DFT results

YVO₄ (space group Cmcm), Cl_O, at (0, 0.26, 0.06), Wyckoff 8f; r2SCAN with HSE06 band edges (remark: further charges may be stable); ZPL energy for hole capture by the 0 charge state: 3.38 eV; Franck-Condon shift dFC for capture of a hole by a center of charge 0: 1.20 eV; mean phonon energy of the q → q + 1 hole-capture transition with q = 0: 73 meV; lower-bound Huang-Rhys factor for capture of a hole by the defect with charge 0: 16.4; classical energy barrier for hole capture by multiphonon emission at charge 0: 0.98 eV; peak emission energy Eem for hole capture at charge 0 (if radiative): 2.17 eV